Calculated properties

HSE06 gives Ga-doped NiSi(100)/Si(111) interface (Ga on Si site) (areal density 1.3 × 10¹⁴ cm⁻²) (remark: the contact is strongly strained; an idealized interface; the same calculation in r2SCAN failed its lab check) an energy difference ΔE for Si-site substitution in bulk-like Si, measured from the main interface site of 1.18 eV, a dopant energy on the Si lattice site in the third Si atomic layer from the interface, relative to the primary interface site of 0.45 eV, an energy for Si-site substitution in the second atomic layer of Si with respect to the main interfacial site of 0.00 eV, a ΔE (substituting for Si in NiSi atomic layer 2, relative to the main interface site) of -0.05 eV and an energy difference ΔE (Si site in the bulk-like region of NiSi minus main interfacial site) of 0.36 eV.
r2SCAN+rVV10 with HSE06 band edges predicts that AlP (110) on a RbNdO2 (10-14) substrate (remark: 4f levels left out) has a valence band offset Ev(AlP) − Ev(RbNdO2) of 1.92 eV and a conduction band offset Ec(AlP) − Ec(RbNdO2) of -0.61 eV.
r2SCAN+rVV10 gives P63/mmc MgMoN2(0001) on Pbam Ca2SnO4(010) an interfacial work of separation of 2.54 J/m^2, a minimum atom–atom distance between film and substrate of 1.97 Å and a potential step due to the interface dipole of 0.72 eV.
r2SCAN+rVV10 gives an Al (111)/MgMoN2 (0001) junction (remark: this method failed a lab check: work of separation) an interfacial work of separation of 1.43 J/m^2.
r2SCAN+rVV10 with HSE06 band edges gives ZnWO4 (111) on a Sr3SiO5 (101) substrate a valence band offset Ev(ZnWO4) − Ev(Sr3SiO5) of -0.98 eV and a conduction band offset Ec(ZnWO4) − Ec(Sr3SiO5) of -2.24 eV.
r2SCAN predicts that platinum substitution for titanium at the TiSi(001)/Si(111) interface (areal density 0.49 × 10¹⁴ cm⁻²) (remark: another sort of site lies lower; an idealized interface; this method failed its lab check) has a change in electron barrier height upon doping of 0.09 eV.
r2SCAN predicts that Zn-for-Ga substitution at the Ag/GaAs interface, Ag(110) on GaAs(110) (areal density 0.73 × 10¹⁴ cm⁻²) (remark: the reference site may not be converged; an idealized interface; this method failed its lab check on Si and Ge) has an energy to transfer the dopant from the GaAs interior to the interface of -0.56 eV.
r2SCAN with HSE06 band edges gives MgEr on H-terminated diamond(001) (remark: this method failed its lab check; 4f levels left out) an electron injection barrier of 4.59 eV and a hole injection barrier of 0.71 eV.
r2SCAN predicts that amorphous La0.5Y0.5O1.09N0.27 on 4H-SiC (remark: a learned potential made the glass) has a density of the dielectric of 5.429 g/cm^3 and an electronic dielectric constant of the gate insulator of 4.490.
r2SCAN with HSE06 band edges gives diamond (111) with an AuAl2 overlayer (remark: this method failed its lab check) an electron injection barrier of 4.27 eV and a hole injection barrier of 1.02 eV.
r2SCAN+rVV10 with HSE06 band edges gives In2O3 (100) on a KF (100) substrate a valence band offset Ev(In2O3) − Ev(KF) of 0.87 eV and a conduction band offset Ec(In2O3) − Ec(KF) of -4.92 eV.
r2SCAN+rVV10 with HSE06 band edges predicts that RbNdS2 (10-14) on a Cu2ZnSiTe4 (110) substrate (remark: 4f levels left out) has a valence band offset Ev(RbNdS2) − Ev(Cu2ZnSiTe4) of -1.20 eV and a conduction band offset Ec(RbNdS2) − Ec(Cu2ZnSiTe4) of 1.00 eV.
r2SCAN+rVV10 with HSE06 band edges gives Zn2SnO4 (010) [spinel (110)] contacted by Na (110) (remark: this method failed a lab check: a barrier's change between two metals on one substrate) an electron injection barrier of 0.11 eV and a hole injection barrier of 2.71 eV.
r2SCAN predicts that N-terminated diamond (100) with a Mo3Si overlayer has an areal energy density of the interface of 3.26 J/m^2.
r2SCAN+rVV10 predicts that Au (111) bonded to MoN (10−11) (δ-MoN structure) has an interfacial work of separation of 2.39 J/m^2, a Wad (capped at 2γ_metal) of 2.39 J/m^2, an angle of contact of 17 degrees and an interfacial distance of 2.19 Å.
r2SCAN+rVV10 with HSE06 band edges gives P2/c InTaO4(010) on Pca21 HfO2(100) a valence band offset Ev(InTaO4) − Ev(HfO2) of -0.13 eV and a conduction band offset Ec(InTaO4) − Ec(HfO2) of -0.81 eV.